Relaxed structures from a DFT study of Cd on Al's site at the P core of the 30° Shockley partial in AlP (F-43m)

They can include metastable forms and reference structures, such as a clean host or a free molecule. Learned potentials proposed many of the starting structures, and made any amorphous part.

The defect in the dipole's cell (Al287CdP288, charge +1), relaxed in r2SCAN:
576
Lattice="20.7067 -18.9869 0.9243 19.6401 18.9869 -0.847 0 0 15.4947" pbc="T T T"
P 12.066 9.083 -0.366
Al 14.317 9.863 -0.257
Al 27.743 9.869 -0.302
P 16.597 5.916 -0.205
P 23.32 5.913 -0.164
Al 18.835 6.698 -0.167
Al 25.542 6.71 -0.21
P 18.815 9.071 -0.185
P 25.519 9.071 -0.222
Al 21.051 9.857 -0.176
P 14.344 12.247 -0.238
Al 16.596 13.025 -0.161
Al 23.286 13.017 -0.17
P 21.157 2.752 -0.084
Al 23.376 3.547 -0.098
P 21.054 12.228 -0.146
P 16.657 15.402 -0.082
P 23.307 15.386 -0.097
Al 18.911 16.204 -0.054
Al 21.281 0.384 0.036
Al 14.674 0.381 0.051
Al 25.933 -2.774 0.239
P 12.568 -0.512 0.222
Al 12.576 -2.834 0.306
P 28.292 -6.71 0.374
P 30.56 -3.489 0.387
Al 10.363 -6.075 0.46
Al 30.538 -5.893 0.466
P 10.403 -3.761 0.483
P 8.103 -6.769 0.575
Al 5.886 -2.793 0.688
Al 32.83 -2.731 0.777
P 5.89 -0.414 0.853
Al 3.75 0.43 0.934
P 39.786 -0.405 1.006
P 32.974 -0.358 1.113
Al 37.571 0.398 1.056
P 4.081 2.784 1.156
Al 6.367 3.544 1.218
P 6.417 5.921 1.322
Al 33.314 3.632 1.409
P 33.355 5.985 1.451
Al 8.678 6.69 1.493
Al 10.941 9.888 1.55
P 11.018 2.698 1.575
P 31.086 2.926 1.579
P 13.209 5.908 1.636
Al 28.877 6.773 1.615
P 28.871 9.122 1.623
P 9.223 -0.613 1.687
Al 13.255 3.527 1.698
P 26.672 5.931 1.719
Al 15.455 6.695 1.716
P 15.446 9.074 1.691
Al 17.69 9.857 1.748
Al 24.401 9.858 1.723
P 17.795 2.757 1.819
P 24.508 2.757 1.844
Al 20.025 3.544 1.841
Al 26.716 3.565 1.792
P 19.965 5.913 1.778
Al 22.196 6.701 1.773
P 22.17 9.069 1.758
P 17.708 12.233 1.777
P 24.396 12.223 1.751
Al 19.949 13.024 1.799
P 29.003 -0.423 1.905
P 19.999 15.398 1.877
Al 22.238 16.203 1.863
P 15.751 -0.4 2.033
P 22.421 -0.41 1.984
Al 11.352 0.36 1.98
Al 17.958 0.392 1.991
Al 24.631 0.391 1.975
P 18.088 -16.218 2.11
Al 20.328 -15.416 2.077
P 20.328 -3.562 2.104
Al 15.856 -2.767 2.137
Al 22.557 -2.777 2.114
P 20.392 -13.045 2.158
Al 22.637 -12.258 2.168
Al 15.947 -12.229 2.219
P 15.946 -9.868 2.245
P 22.656 -9.884 2.198
Al 18.179 -9.082 2.201
Al 24.901 -9.103 2.241
P 18.154 -6.716 2.186
P 24.891 -6.727 2.217
Al 20.386 -5.93 2.171
P 27.091 -3.564 2.204
Al 29.326 -2.75 2.25
Al 31.056 0.652 2.167
Al 13.688 -5.958 2.281
Al 27.133 -5.939 2.288
P 13.653 -3.605 2.255
Al 9.227 -2.909 2.336
P 29.405 -9.905 2.381
Al 11.472 -9.104 2.383
P 11.46 -6.753 2.418
P 31.669 -6.702 2.429
Al 6.983 -5.983 2.523
Al 33.928 -5.945 2.615
P 6.994 -3.624 2.578
P 33.983 -3.563 2.691
Al 7.225 0.382 2.654
Al 36.256 -2.785 2.786
P 2.723 -0.408 2.876
Al 0.523 0.405 2.911
P 36.455 -0.414 2.973
Al 34.246 0.378 3.046
P 7.534 2.712 3.144
P 34.393 2.761 3.299
Al 32.244 6.758 3.41
Al 9.826 3.449 3.451
P 9.815 5.851 3.451
P 29.998 6.033 3.537
P 12.064 9.073 3.506
Al 30.028 3.692 3.556
Al 12.06 6.678 3.552
Al 14.315 9.856 3.617
Al 27.751 9.889 3.574
P 14.339 12.239 3.636
P 14.401 2.745 3.681
P 27.86 2.763 3.711
Al 16.647 3.535 3.737
P 16.591 5.909 3.669
P 23.327 5.919 3.71
Al 18.831 6.697 3.706
Al 25.55 6.718 3.66
P 18.815 9.071 3.688
P 25.527 9.083 3.651
Al 21.053 9.861 3.697
P 21.065 12.236 3.727
Al 16.59 13.02 3.715
Al 23.301 13.03 3.702
P 21.166 2.756 3.788
Al 23.384 3.551 3.772
P 16.646 15.396 3.797
P 23.353 15.406 3.774
Al 18.897 16.199 3.824
P 19.107 -0.406 3.922
P 25.754 -0.407 3.933
Al 14.537 0.382 3.92
Al 21.314 0.39 3.914
Al 27.965 0.382 3.877
P 21.428 -16.21 4.008
Al 23.68 -15.414 4.022
Al 19.21 -2.773 4.037
P 12.278 -0.417 4.048
Al 16.981 -15.416 4.06
P 17.045 -13.045 4.137
P 23.75 -13.041 4.109
Al 19.281 -12.25 4.103
P 19.293 -9.879 4.134
Al 21.532 -9.091 4.131
P 21.515 -6.72 4.114
Al 17.041 -5.932 4.128
Al 23.754 -5.938 4.14
P 16.991 -3.567 4.067
P 23.701 -3.567 4.07
Al 25.934 -2.771 4.108
Al 26.003 -12.261 4.172
P 26.034 -9.88 4.191
Al 14.837 -9.095 4.199
P 14.82 -6.739 4.198
P 28.297 -6.699 4.245
P 30.573 -3.464 4.239
Al 12.499 -2.779 4.156
P 12.608 -9.882 4.286
Al 28.284 -9.092 4.293
Al 10.314 -5.921 4.341
Al 30.542 -5.874 4.331
P 10.266 -3.526 4.365
P 8.098 -6.738 4.451
Al 5.957 -2.795 4.558
Al 32.868 -2.763 4.63
P 6.2 -0.419 4.666
Al 3.945 0.395 4.774
Al 31.135 0.651 4.776
P 39.748 -0.412 4.899
Al 37.549 0.401 4.941
P 33.2 -0.43 5.014
P 4.113 2.765 5.02
Al 6.383 3.537 5.077
P 6.426 5.917 5.182
Al 33.349 3.639 5.26
P 33.369 5.99 5.325
Al 8.686 6.678 5.354
Al 10.94 9.888 5.419
P 10.979 2.681 5.485
P 31.143 2.905 5.466
P 13.2 5.894 5.516
Al 28.879 6.776 5.485
P 28.873 9.126 5.498
Al 13.242 3.511 5.59
Al 26.722 3.566 5.629
P 19.967 5.915 5.649
P 26.674 5.932 5.589
Al 15.45 6.688 5.592
Al 22.197 6.703 5.643
P 15.443 9.068 5.566
P 22.17 9.07 5.631
Al 17.689 9.855 5.621
Al 24.401 9.858 5.595
P 17.709 12.232 5.65
P 24.394 12.222 5.629
P 17.802 2.758 5.69
P 24.513 2.759 5.715
Al 20.031 3.545 5.711
Al 19.952 13.025 5.67
P 20.005 15.4 5.745
Al 22.245 16.209 5.725
P 15.75 -0.408 5.829
P 29.212 -0.348 5.821
Al 17.961 0.392 5.824
P 22.434 -0.408 5.871
Al 24.643 0.393 5.852
P 18.082 -16.215 5.981
Al 20.322 -15.411 5.952
P 20.39 -13.04 6.033
Al 22.632 -12.246 6.044
Al 20.393 -5.93 6.048
P 20.337 -3.562 5.987
Al 15.859 -2.774 5.989
Al 22.565 -2.776 5.991
Al 11.237 0.368 6.046
Al 15.959 -12.229 6.09
P 15.955 -9.871 6.127
P 22.657 -9.873 6.072
Al 18.185 -9.081 6.078
Al 24.903 -9.09 6.116
P 18.161 -6.716 6.067
P 24.902 -6.712 6.09
Al 13.689 -5.95 6.127
P 13.646 -3.587 6.066
P 27.122 -3.536 6.069
Al 29.363 -2.708 6.107
P 29.408 -9.913 6.246
Al 11.474 -9.106 6.222
P 11.464 -6.753 6.225
Al 27.145 -5.917 6.155
P 31.666 -6.701 6.296
Al 6.982 -5.988 6.412
Al 9.203 -2.894 6.421
Al 33.929 -5.958 6.493
P 6.978 -3.63 6.491
P 33.985 -3.579 6.573
Al 36.255 -2.789 6.668
P 2.761 -0.399 6.681
Al 0.548 0.404 6.749
Al 7.116 0.415 6.726
P 36.468 -0.417 6.885
Al 34.288 0.43 6.924
P 7.503 2.753 7.037
P 9.206 -0.584 7.085
P 34.419 2.79 7.172
P 9.808 5.871 7.325
Al 32.245 6.777 7.272
Al 9.808 3.476 7.354
Al 30.007 3.666 7.381
P 30.01 6.01 7.405
Al 12.059 6.687 7.428
P 12.065 9.08 7.377
Al 27.745 9.874 7.449
P 16.599 5.922 7.543
Al 25.545 6.713 7.528
P 25.522 9.075 7.524
Al 14.318 9.857 7.494
P 14.345 12.24 7.514
P 14.431 2.755 7.554
P 27.839 2.791 7.581
Al 16.664 3.552 7.609
Al 23.381 3.551 7.64
P 23.323 5.917 7.582
Al 18.838 6.703 7.578
P 18.816 9.074 7.562
Al 21.052 9.86 7.57
P 21.057 12.231 7.602
Al 16.597 13.021 7.59
Al 23.29 13.021 7.577
P 23.312 15.391 7.65
Al 28.002 0.434 7.7
P 21.163 2.755 7.661
P 16.658 15.399 7.674
Al 18.914 16.202 7.7
P 12.54 -0.45 7.831
P 19.077 -0.401 7.787
P 25.805 -0.401 7.798
Al 14.701 0.397 7.772
Al 21.295 0.388 7.783
P 21.435 -16.211 7.875
Al 17.009 -15.405 7.94
Al 23.689 -15.416 7.883
P 16.974 -3.56 7.938
P 23.717 -3.558 7.944
Al 19.198 -2.768 7.908
P 17.054 -13.038 8.015
P 23.753 -13.042 7.973
Al 26.007 -12.268 8.038
Al 19.289 -12.243 7.98
P 19.301 -9.874 8.011
Al 21.538 -9.086 8.009
P 21.524 -6.715 7.991
Al 17.031 -5.927 8
Al 23.763 -5.932 8.014
Al 12.567 -2.82 8.022
Al 25.954 -2.77 7.974
P 26.034 -9.884 8.06
Al 14.829 -9.085 8.067
P 14.804 -6.725 8.062
P 28.293 -6.7 8.113
P 30.56 -3.478 8.112
P 12.59 -9.853 8.16
Al 28.282 -9.093 8.157
Al 10.367 -6.071 8.206
Al 30.539 -5.889 8.203
P 10.402 -3.749 8.219
P 8.107 -6.761 8.326
Al 5.891 -2.791 8.439
Al 32.84 -2.795 8.494
P 5.936 -0.409 8.582
Al 3.779 0.428 8.674
P 33.096 -0.41 8.812
P 39.8 -0.408 8.773
Al 37.591 0.401 8.823
P 4.085 2.785 8.901
Al 6.367 3.552 8.969
Al 33.373 3.65 9.124
P 6.418 5.928 9.063
Al 31.104 0.646 9.199
P 33.363 5.994 9.19
Al 8.676 6.705 9.223
P 11.027 2.717 9.33
P 31.13 2.93 9.33
Al 10.942 9.891 9.293
P 9.265 -0.585 9.361
P 13.215 5.918 9.386
Al 28.883 6.764 9.355
P 15.449 9.079 9.442
P 28.876 9.116 9.372
Al 13.267 3.541 9.459
Al 26.705 3.578 9.509
P 19.967 5.918 9.523
P 26.673 5.939 9.463
Al 15.461 6.701 9.468
Al 22.197 6.706 9.517
P 22.173 9.074 9.504
Al 17.694 9.86 9.497
Al 24.403 9.864 9.469
P 17.711 12.235 9.527
P 24.402 12.23 9.498
Al 19.953 13.025 9.548
P 17.8 2.761 9.568
P 24.506 2.758 9.585
Al 20.028 3.549 9.585
P 20.005 15.399 9.628
Al 22.245 16.205 9.613
P 15.757 -0.401 9.748
P 22.439 -0.406 9.731
P 29.124 -0.389 9.725
Al 11.392 0.378 9.691
Al 17.961 0.395 9.718
Al 24.653 0.394 9.712
Al 20.337 -15.413 9.829
P 18.097 -16.214 9.862
P 20.396 -13.042 9.908
Al 22.641 -12.253 9.918
P 22.661 -9.878 9.947
Al 18.183 -9.078 9.949
P 18.158 -6.712 9.936
Al 20.391 -5.926 9.919
P 20.335 -3.558 9.854
P 27.116 -3.546 9.949
Al 15.857 -2.769 9.875
Al 22.566 -2.774 9.861
Al 15.959 -12.224 9.962
P 15.95 -9.865 9.994
Al 24.906 -9.095 9.99
P 24.901 -6.716 9.965
Al 13.687 -5.952 10.01
Al 27.145 -5.93 10.032
P 13.65 -3.596 9.968
Al 29.365 -2.769 10.002
P 29.403 -9.893 10.114
Al 11.472 -9.097 10.128
Al 9.238 -2.884 10.074
P 11.459 -6.742 10.168
P 31.666 -6.698 10.171
Al 6.989 -5.972 10.273
P 7.007 -3.61 10.324
Al 33.927 -5.95 10.365
P 33.974 -3.561 10.444
Al 7.26 0.403 10.387
Al 36.25 -2.79 10.536
P 2.748 -0.406 10.621
P 36.418 -0.409 10.73
Al 0.542 0.404 10.666
Al 34.237 0.448 10.784
P 7.546 2.731 10.884
P 34.403 2.801 11.049
Al 9.832 3.513 11.198
P 9.809 5.903 11.174
Al 32.251 6.756 11.153
Al 29.978 3.663 11.291
P 30.01 6.001 11.279
Al 12.065 6.697 11.301
P 12.068 9.089 11.251
Al 27.753 9.894 11.317
P 14.409 2.755 11.431
P 16.598 5.917 11.418
Al 25.544 6.724 11.403
P 18.819 9.074 11.436
P 25.527 9.087 11.396
Al 14.318 9.868 11.368
Al 21.056 9.863 11.444
P 14.339 12.252 11.389
P 21.16 2.756 11.532
P 27.817 2.79 11.459
Al 16.648 3.542 11.486
Al 23.376 3.555 11.513
P 23.324 5.921 11.454
Al 18.836 6.701 11.453
P 21.069 12.237 11.475
Al 16.593 13.025 11.463
Al 23.305 13.032 11.45
P 16.644 15.403 11.546
P 23.361 15.408 11.521
Al 14.556 0.384 11.641
Al 27.958 0.442 11.633
Al 18.898 16.201 11.572
P 12.364 -0.437 11.659
P 19.09 -0.403 11.662
P 25.776 -0.409 11.675
Al 21.3 0.39 11.65
P 21.433 -16.211 11.76
Al 17.007 -15.402 11.812
Al 23.687 -15.416 11.772
P 16.982 -3.562 11.813
P 23.708 -3.562 11.818
Al 19.202 -2.77 11.781
P 17.047 -13.035 11.888
P 23.754 -13.043 11.857
Al 26.007 -12.262 11.92
Al 19.286 -12.243 11.852
P 19.295 -9.873 11.883
P 26.034 -9.881 11.938
Al 14.833 -9.087 11.944
Al 21.535 -9.088 11.88
P 14.811 -6.729 11.938
P 21.518 -6.716 11.864
Al 17.035 -5.928 11.873
Al 23.758 -5.936 11.889
Al 12.506 -2.762 11.876
Al 25.944 -2.778 11.857
P 12.604 -9.884 12.031
Al 28.284 -9.097 12.038
P 28.292 -6.704 11.994
P 30.558 -3.487 12.004
Al 10.311 -5.891 12.089
Al 30.539 -5.898 12.085
P 10.261 -3.489 12.119
P 8.102 -6.734 12.196
Al 5.967 -2.79 12.308
Al 32.836 -2.787 12.381
P 6.232 -0.414 12.406
Al 3.971 0.392 12.52
P 39.732 -0.408 12.642
P 33.069 -0.397 12.694
Al 37.527 0.405 12.696
P 4.12 2.764 12.767
Al 6.391 3.534 12.828
P 6.431 5.915 12.929
Al 33.364 3.648 13.025
P 33.358 5.993 13.078
Al 8.69 6.686 13.103
Al 31.096 0.647 13.229
P 10.964 2.833 13.178
P 31.118 2.935 13.223
Al 28.876 6.771 13.228
P 28.872 9.12 13.236
Al 10.943 9.889 13.169
Al 13.22 3.54 13.324
P 13.217 5.924 13.261
P 26.666 5.942 13.335
Al 15.459 6.706 13.34
P 15.451 9.083 13.313
Al 24.397 9.851 13.344
P 17.798 2.757 13.44
Al 26.689 3.583 13.398
P 19.965 5.912 13.397
Al 22.194 6.699 13.392
P 22.168 9.066 13.378
Al 17.695 9.862 13.369
P 17.713 12.238 13.396
P 24.387 12.213 13.377
Al 19.955 13.027 13.417
P 24.492 2.758 13.457
Al 20.026 3.543 13.46
P 20.008 15.401 13.49
Al 22.249 16.21 13.471
P 15.732 -0.403 13.583
P 22.411 -0.411 13.604
P 29.096 -0.4 13.604
Al 17.943 0.389 13.574
Al 24.616 0.393 13.587
P 18.079 -16.214 13.737
Al 20.324 -15.412 13.703
P 20.327 -3.561 13.732
Al 15.843 -2.767 13.736
Al 22.556 -2.778 13.737
P 20.39 -13.042 13.782
Al 15.955 -12.225 13.842
Al 22.634 -12.249 13.792
P 22.657 -9.876 13.82
Al 18.18 -9.079 13.826
P 18.153 -6.713 13.814
P 24.897 -6.719 13.84
Al 20.386 -5.93 13.795
P 13.631 -3.577 13.808
P 27.107 -3.55 13.828
Cd 11.201 0.376 13.767
P 15.947 -9.866 13.874
Al 24.904 -9.097 13.866
Al 13.682 -5.936 13.872
Al 27.141 -5.934 13.911
Al 29.355 -2.775 13.896
P 29.408 -9.906 13.995
Al 11.471 -9.101 13.967
P 11.459 -6.748 13.967
P 31.667 -6.701 14.051
Al 6.973 -5.998 14.157
Al 33.923 -5.938 14.244
P 6.967 -3.651 14.237
Al 9.184 -2.885 14.201
P 33.964 -3.549 14.332
Al 36.242 -2.785 14.415
P 2.762 -0.398 14.418
Al 0.548 0.403 14.486
Al 7.096 0.402 14.507
P 36.392 -0.407 14.616
Al 34.194 0.431 14.728
P 7.5 2.746 14.786
P 9.114 -0.633 14.941
P 34.392 2.791 14.939
Al 32.237 6.775 15.036
Al 9.807 3.489 15.071
P 9.801 5.887 15.085
P 29.997 6.02 15.15
Al 29.969 3.678 15.188
Al 12.057 6.689 15.172
P 14.412 2.745 15.29
P 27.807 2.787 15.324
Al 16.644 3.543 15.354
P 19.061 -0.401 15.54
P 25.733 -0.409 15.531
Al 27.915 0.431 15.497
P 21.436 -16.213 15.622
Al 23.691 -15.418 15.63
Al 16.991 -15.408 15.692
P 23.755 -13.045 15.72
Al 19.282 -12.247 15.727
P 21.516 -6.721 15.736
Al 17.023 -5.923 15.749
P 16.962 -3.556 15.686
P 23.701 -3.567 15.69
Al 19.187 -2.768 15.655
P 17.044 -13.04 15.764
Al 26.012 -12.274 15.786
P 19.294 -9.878 15.756
P 26.035 -9.891 15.81
Al 14.822 -9.078 15.818
Al 21.533 -9.091 15.755
P 14.794 -6.716 15.812
Al 23.754 -5.939 15.763
P 12.585 -9.854 15.905
Al 28.284 -9.102 15.912
